| Formula | Case | Theory | Remark | E_act (adsorbed reactants → TS) [eV] | Energy of the transition state with respect to the infinitely separated reactants [eV] | Reverse activation energy relative to the adsorbed products [eV] |
|---|---|---|---|---|---|---|
| α-cristobalite SiO2(101) with a single-silanol surface concentration of 4.9 × 10¹⁴ cm⁻² | reaction O-H* + Mg(EtCp)2 → O-Mg(EtCp)* + EtCpH (first ligand exchange), 1.63 nm² cell | rev-vdW-DF2//r2SCAN+rVV10 | r2SCAN+rVV10 missed its lab check on barriers | 0.20 | -0.58 | 0.77 |